Computed values

Pd_Si in beta-silicon nitride (net magnetization 1 μB (q = -3), 0 μB (q = -4)) was studied in DD-r²SCAN (remark: an unsure charge correction; such values missed their lab check), where its emission FWHM at 0 K for hole capture in charge state -4 equals 0.48 eV.
Cl in place of one Rh atom 5.2 Å below the Rh(110) surface was studied in rev-vdW-DF2, where its vertical position of Cl above the clean surface's outermost atoms equals -4.76 Å, its off-site relaxation distance of chlorine equals 0.47 Å, its Cl–Rh nearest-neighbour distance equals 2.31 Å, its net charge on chlorine (Bader partitioning) equals -0.33 e and its largest host-lattice atomic displacement u_max equals 0.14 Å.
Within scalar-relativistic MP2, the Fe–Ba pair (neutral atoms, isolated) (different orbitals for different spins, lowest state found) (remark: unlike r2SCAN's) is found to have a number of unpaired electrons (n_α − n_β) at r = 0.4 Å of 2 and a number of unpaired electrons (n_α − n_β) at r = 0.5 Å of 2.
tetragonal (P42/nmc) HfO2 with Al on 12.5% of the cation sites and compensating vacancies on 3.12% of the O sites, with the dopants clustered on neighbouring sites (stress-free, Hf28Al4O62 cell) was studied in GGA-PBEsol (remark: the same calculation in r2SCAN+rVV10 missed its lab check; the tetragonal cell is distorted, and is tetragonal only on average), where its total energy relative to the ferroelectric orthorhombic phase (Pca21) equals -0.7 meV per formula unit.
an isolated pair of neutral V and Nb atoms (lowest electronic state found, spin-unrestricted) was studied in scalar-relativistic r²SCAN, where its total spin squared ⟨S²⟩ at an interatomic distance of 0.25 Å equals 2.02, its total spin squared ⟨S²⟩ at an interatomic distance of 0.3 Å equals 2.02, its total spin squared ⟨S²⟩ at an interatomic distance of 0.35 Å equals 6.01, its total spin squared ⟨S²⟩ at an interatomic distance of 0.4 Å equals 6.01, its total spin squared ⟨S²⟩ at an interatomic distance of 0.45 Å equals 2.01 and its total spin squared ⟨S²⟩ at an interatomic distance of 0.5 Å equals 0.00.
Within PBE0-D3(BJ)//ωB97X-D3(BJ), the electron-impact fragmentation of SiCl(OH)3 gas into the positive ion SiCl(OH)2⁺ and the negative ion OH⁻ (remark: not checked against measurements) is found to have a thermochemical threshold at 0 K of 11.18 eV.
Within optB88-vdW//r²SCAN+rVV10, the reaction HfCl4 → HfCl3* + Cl* at a full inhibitor layer of hexafluoroacetylacetone (enol) (bound by Hhfac → C5HO2F6* + ½ H2; 2.0 per nm²) on clean tungsten (110) surface (1.48 nm² supercell) (remark: not checked against measurements; an unconfirmed saddle) is found to have an apparent activation energy relative to the separated reactants of -1.14 eV and a transition-state energy difference between the inhibited and uninhibited surfaces (inhibited − uninhibited, each at its best site) of 1.31 eV.
Within HSE06 on r²SCAN geometries, an O atom (bonded to 2 In, 1 Ga and 1 Zn; 2.11 Å from the defect) at interstitial H (charge -1; as a hydroxyl; nearest metals Ga at 2.3 Å, In at 2.4 Å, Zn at 2.7 Å, In at 2.7 Å and Zn at 2.8 Å) in amorphous oxide with a metal composition of In:Ga:Zn = 2:1:2 (remark: such values missed their lab check; a learned potential made the glass; it may ionize in a larger cell; metals trap two of the electrons, and in HSE06 such forms are almost never as stable as charge +1) is found to have a C_Q (e²qQ/h) of ¹⁷O of -3.21 MHz.